Simulation summary

hybrid DFT (HSE06) predicts that an Ir substitutional on Si in alpha-quartz SiO₂ in P3₂21 (charge -3, spin 1, about C1 symmetry, nucleus: O with 1 Si at 1.56 Å and 1 Ir at 2.00 Å, 2.0 Å from the atom with the most spin) (remark: the ground state is unsure) has a principal ¹⁷O hyperfine value (smallest in size) of 4.91 MHz, a principal ¹⁷O hyperfine value (middle in size) of 6.03 MHz, a principal ¹⁷O hyperfine value (largest in size) of -8.68 MHz and a core-polarization part of the isotropic ¹⁷O hyperfine coupling of 3.63 MHz.
hybrid DFT (HSE06) gives Ga on Ti's site in rutile TiO2 in P42/mnm (charge 0, spin 1/2, about C1 symmetry, nucleus: O with 3 Ti at 1.92 to 2.01 Å, 2.74 Å from the atom with the most spin, mean of 2 alike) a principal ¹⁷O hyperfine value (smallest in size) of 0.24 MHz, a principal ¹⁷O hyperfine value (middle in size) of 0.33 MHz, a principal ¹⁷O hyperfine value (largest in size) of -9.77 MHz and a core-polarization part of the isotropic ¹⁷O hyperfine coupling of 2.64 MHz.
hybrid DFT (HSE06) predicts that an oxygen–zirconium divacancy in ordered Hf₀.₅Zr₀.₅O₂ in Pc (polar orthorhombic phase, Hf and Zr in alternate (001) planes, charge -3, spin 1/2, on the O site with 1 Hf and 2 Zr at a mean 2.11 Å, about C1 symmetry, nucleus: O with 2 Hf at 2.13 to 2.22 Å and 2 Zr at 2.13 to 2.26 Å, 5.59 Å from the atom with the most spin) has a principal ¹⁷O hyperfine value (smallest in size) of -12.1 MHz, a principal ¹⁷O hyperfine value (middle in size) of -12.2 MHz, a principal ¹⁷O hyperfine value (largest in size) of -15.4 MHz and a core-polarization part of the isotropic ¹⁷O hyperfine coupling of 0.49 MHz.
hybrid DFT (HSE06) predicts that a vacancy of O next to a vacancy of O in monoclinic ZrO2 in P21/c (charge +1, spin 1/2, on the O site with 4 Zr at a mean 2.21 Å and the O site with 3 Zr at a mean 2.09 Å, about C1 symmetry, nucleus: O with 4 Zr at 2.14 to 2.30 Å, 6.09 Å from the atom with the most spin) has a principal ¹⁷O hyperfine value (smallest in size) of -11.0 MHz, a principal ¹⁷O hyperfine value (middle in size) of -11.0 MHz, a principal ¹⁷O hyperfine value (largest in size) of -15.0 MHz and a core-polarization part of the isotropic ¹⁷O hyperfine coupling of 0.82 MHz.